Simulation summary

Crystal  Symmetry  Case  Method  Remark  Result
Ag4Cu4PtRu5  P-1  -  DFT-PBEsol  -  density of states within about 0.4 eV of the Fermi energy 0.874 states/eV per atom; excess enthalpy over a mechanical mixture of C2/m Pt3Ag2Cu2 and C2/m Ru3Ag2Cu2 10.55 meV/atom
B4Co3Fe5  Cm  neutral boron vacancy defect (Vac_B) (next to 2 B, 1 Co and 7 Fe), supercell of 36 atoms  DFT-HSE06  -  density of states within about 0.4 eV of the Fermi energy 0.286 states/eV per atom; spin polarisation in the vicinity of the Fermi level -29.67 %; total spin magnetic moment of the cell 54.58 μB; maximum spin magnetic moment on a single atom 3.096 μB
Al4LaSc  F-43m  zirconium incorporated on the scandium sublattice (Zr_Sc), 1 of 4 replaced  BLYP  -  density of states within about 0.4 eV of the Fermi energy 0.606 states/eV per atom
AgCRuY2  P4/mmm  tantalum incorporated on the yttrium sublattice (Ta_Y), 1 of 12 replaced  HSE03  -  density of states within about 0.4 eV of the Fermi energy 0.366 states/eV per atom
Ge2MnSc2  P4/mbm  copper incorporated on the manganese sublattice (Cu_Mn), 1 of 6 replaced  DFT-HSE06  not the ground state  density of states within about 0.4 eV of the Fermi energy 0.348 states/eV per atom; spin polarisation in the vicinity of the Fermi level -6.53 %; total spin magnetic moment of the cell 21.76 μB; maximum spin magnetic moment on a single atom 4.352 μB
HgSnSr  Cmc21  zirconium incorporated on the strontium sublattice (Zr_Sr), 1 of 8 replaced  DFT-r2SCAN  -  density of states within about 0.4 eV of the Fermi energy 0.338 states/eV per atom
MoTe8Ti2W  Pmm2  niobium incorporated on the molybdenum sublattice (Nb_Mo), 1 of 4 replaced  DFT-HSE06  -  density of states within about 0.4 eV of the Fermi energy 0.411 states/eV per atom
MgNiSi  I4/mmm  aluminum incorporated on the silicon sublattice (Al_Si), 1 of 10 replaced  DFT-PBEsol  -  density of states within about 0.4 eV of the Fermi energy 0.509 states/eV per atom